DFT results

We ran transition-state theory on RPBE with r2SCAN+rVV10's prefactor on a single ruthenium adatom on Mo(110) whose surface layer is a quarter Sb (remark: not checked against measurements; the adatom is partly embedded, or the surface buckles under it; the added element's arrangement is assumed) and found that its Γ_hop per path in the easiest direction at 25 °C is 1.4e-05 s⁻¹, its Γ_hop per path in the easiest direction at 100 °C is 0.040 s⁻¹, its Γ_hop per path in the easiest direction at 250 °C is 330 s⁻¹ and its Γ_hop per path in the easiest direction at 400 °C is 50000 s⁻¹.

We ran transition-state theory on RPBE on a single Mo adatom on Co(0001) under 3% of biaxial tension (remark: not checked against measurements; functionals disagree on its spin) and found that its Γ_hop per path in the easiest direction at 25 °C is 1.4e+07 s⁻¹, its Γ_hop per path in the easiest direction at 100 °C is 1.7e+08 s⁻¹, its Γ_hop per path in the easiest direction at 250 °C is 2.9e+09 s⁻¹ and its Γ_hop per path in the easiest direction at 400 °C is 1.4e+10 s⁻¹.

We ran transition-state theory on RPBE on the Co monomer on a monolayer of Ru strained pseudomorphically to Ta(110) (remark: not checked against measurements; it's partly embedded in the top layer; functionals disagree on its spin; the clean slab's structure differs between functionals; the added element's arrangement is assumed; the prefactor is assumed, and may be tenfold off) and found that its Γ_hop per path in the easiest direction at 25 °C is 12000 s⁻¹, its Γ_hop per path in the easiest direction at 100 °C is 860000 s⁻¹, its Γ_hop per path in the easiest direction at 250 °C is 1.2e+08 s⁻¹ and its Γ_hop per path in the easiest direction at 400 °C is 2e+09 s⁻¹.

We ran transition-state theory on RPBE with r2SCAN+rVV10's prefactor on a single Cu adatom on two layers of pseudomorphic Zn on Cu(111) (remark: not checked against measurements; the adatom is metastable, as it's lower once it enters or rearranges the surface; the added element's arrangement is assumed; only a scale, as the barrier is under 3 kT) and found that its Γ_hop per path in the easiest direction at 25 °C is 5.2e+11 s⁻¹, its Γ_hop per path in the easiest direction at 100 °C is 7.1e+11 s⁻¹, its Γ_hop per path in the easiest direction at 250 °C is 1e+12 s⁻¹ and its Γ_hop per path in the easiest direction at 400 °C is 1.2e+12 s⁻¹.

When a single ruthenium atom on the (100) face of platinum is calculated with transition-state theory on PBEsol with r2SCAN+rVV10's prefactor (remark: the same calculation in r2SCAN+rVV10 missed its lab check on barriers), the Γ_hop per path in the easiest direction at 25 °C is 1.5e-10 s⁻¹, the Γ_hop per path in the easiest direction at 100 °C is 4.5e-06 s⁻¹, the Γ_hop per path in the easiest direction at 250 °C is 0.59 s⁻¹ and the Γ_hop per path in the easiest direction at 400 °C is 410 s⁻¹.

We ran transition-state theory on PBEsol with r2SCAN+rVV10's prefactor on an adsorbed Cu monomer on C-modified Ir(111) (¼ ML C) (remark: not checked against measurements; the added element's arrangement is assumed) and found that its Γ_hop per path in the easiest direction at 25 °C is 0.023 s⁻¹, its Γ_hop per path in the easiest direction at 100 °C is 17 s⁻¹, its Γ_hop per path in the easiest direction at 250 °C is 30000 s⁻¹ and its Γ_hop per path in the easiest direction at 400 °C is 1.9e+06 s⁻¹.

We ran transition-state theory on r2SCAN+rVV10 on an adsorbed Pd monomer on two Pd monolayers grown pseudomorphically on Ru(0001) (remark: not checked against measurements; the added element's arrangement is assumed) and found that its Γ_hop per path in the easiest direction at 25 °C is 2.3e+10 s⁻¹ and its Γ_hop per path in the easiest direction at 100 °C is 5.5e+10 s⁻¹.

When a single Rh adatom on Rh(111) with 25% of the surface-layer atoms replaced by Mn is calculated with transition-state theory on r2SCAN+rVV10 with PBEsol's prefactor (remark: not checked against measurements; the program warned about an electronic state; the added element's arrangement is assumed), the Γ_hop per path in the easiest direction at 25 °C is 190000 s⁻¹, the Γ_hop per path in the easiest direction at 100 °C is 4.7e+06 s⁻¹, the Γ_hop per path in the easiest direction at 250 °C is 1.9e+08 s⁻¹ and the Γ_hop per path in the easiest direction at 400 °C is 1.4e+09 s⁻¹.

When a single molybdenum adatom on W(110) whose surface layer is a quarter Pb is calculated with transition-state theory on r2SCAN+rVV10 (remark: not checked against measurements; the adatom is metastable, as it's lower once it enters or rearranges the surface; the added element's arrangement is assumed), the Γ_hop per path in the easiest direction at 25 °C is 7.3e-18 s⁻¹, the Γ_hop per path in the easiest direction at 100 °C is 8e-12 s⁻¹, the Γ_hop per path in the easiest direction at 250 °C is 6.1e-05 s⁻¹ and the Γ_hop per path in the easiest direction at 400 °C is 0.40 s⁻¹.

When a lone Mo atom on otherwise adsorbate-free θ-TaN(0001) with Ta as the outermost layer is calculated with transition-state theory on rev-vdW-DF2 (remark: the same calculation in r2SCAN+rVV10 missed its lab check on barriers), the Γ_hop per path in the easiest direction at 25 °C is 4e+07 s⁻¹, the Γ_hop per path in the easiest direction at 100 °C is 3.6e+08 s⁻¹, the Γ_hop per path in the easiest direction at 250 °C is 4.5e+09 s⁻¹ and the Γ_hop per path in the easiest direction at 400 °C is 1.8e+10 s⁻¹.

When an isolated Ni atom on a single WSe2 layer is calculated with transition-state theory on PBEsol with r2SCAN+rVV10's prefactor (remark: the same calculation in r2SCAN+rVV10 missed its lab check on barriers), the Γ_hop per path in the easiest direction at 25 °C is 1.6e-05 s⁻¹, the Γ_hop per path in the easiest direction at 100 °C is 0.055 s⁻¹, the Γ_hop per path in the easiest direction at 250 °C is 580 s⁻¹ and the Γ_hop per path in the easiest direction at 400 °C is 99000 s⁻¹.

We ran transition-state theory on rev-vdW-DF2 with r2SCAN+rVV10's prefactor on a single B adatom on bare TiN(100) (remark: the same calculation in r2SCAN+rVV10 missed its lab check on barriers) and found that its Γ_hop per path in the easiest direction at 25 °C is 1.1e-06 s⁻¹, its Γ_hop per path in the easiest direction at 100 °C is 0.0063 s⁻¹, its Γ_hop per path in the easiest direction at 250 °C is 120 s⁻¹ and its Γ_hop per path in the easiest direction at 400 °C is 29000 s⁻¹.